## HgZn7P8Se8S16 (space group #5)
r2SCAN+D4 results
formation energy: -0.45 eV per atom

## Sr5Ti2N6 (space group C2/c)
HSE results
formation energy: -1.10 eV per atom

## HoTeI (space group #59)
r2SCAN+rVV10 results
formation energy: -1.63 eV per atom

## HfWSi (space group #62)
r²SCAN results
formation energy: -0.65 eV per atom

## Ge3Te4 (space group R-3m)
r2SCAN+rVV10 results
formation energy: -0.03 eV per atom

## MgIn2Te4 (magnesium indium telluride) (space group #82)
HSE06+D3 results
formation energy: -0.55 eV per atom

## Ti5ZnSb2 (space group #140)
r²SCAN results
formation energy: -0.50 eV per atom

## Li2ZnF4 (space group C2/m)
r²SCAN results
formation energy: -2.90 eV per atom

## Y2SiP (space group #63)
r²SCAN results
formation energy: -1.37 eV per atom

## Ba2Cu2S3 (space group #12)
r²SCAN results
formation energy: -1.43 eV per atom

## Nb3N (space group #62)
LDA results
formation energy: -0.80 eV per atom

## RbNa8Hg4 (space group #139)
r2SCAN+rVV10 results
formation energy: -0.14 eV per atom

## Pd5CdS (space group #123)
r²SCAN results
formation energy: -0.33 eV per atom

## BaGe7P10 (space group #1)
r²SCAN results
formation energy: -0.19 eV per atom

## AsSe2S (space group #1)
vdW-DF-cx results
formation energy: 0.00 eV per atom

## Sr7Al12HfO24Se2 (space group #8)
r²SCAN results
formation energy: -3.16 eV per atom

## LiAl3As2Te2 (space group #115)
r²SCAN results
formation energy: -0.72 eV per atom

## Zr3Ni4Ge4 (space group Immm)
r²SCAN results
formation energy: -0.76 eV per atom

## ZrTe3 (zirconium tritelluride) (space group #11)
optB88-vdW results
formation energy: -0.72 eV per atom

## Ti4V3 (space group #11)
r²SCAN results
formation energy: 0.00 eV per atom

## BaNb2O3(PO4)2 (space group #166)
r²SCAN results
formation energy: -2.85 eV per atom

## Ga2AlAsSe3 (space group #8)
r2SCAN+rVV10 results
formation energy: -0.68 eV per atom

## CaCrTi(PO4)3 (space group #161)
r2SCAN+U results
formation energy: -2.83 eV per atom

## BiInS2 (space group P21/m)
HSE results
formation energy: -0.31 eV per atom

## BaBe(PO4)F (space group #9)
r2SCAN+rVV10 results
formation energy: -3.23 eV per atom

## Ba3Zn2Ga (space group C2/c)
r²SCAN results
formation energy: -0.29 eV per atom

## Zn2Ti3O8 (space group P63mc)
r²SCAN results
formation energy: -2.78 eV per atom

## InVO4 (space group P-1), no spin
r2SCAN+rVV10 results
formation energy: -2.29 eV per atom

## CdInAlTe4 (space group #82)
r2SCAN+rVV10 results
formation energy: -0.52 eV per atom

## InAsO3 (space group #62)
r2SCAN+rVV10 results
formation energy: -1.58 eV per atom

## Lu3SeS2 (space group #164)
r²SCAN results
formation energy: -1.97 eV per atom

## AlGe (space group #2)
revTPSS results
formation energy: 0.07 eV per atom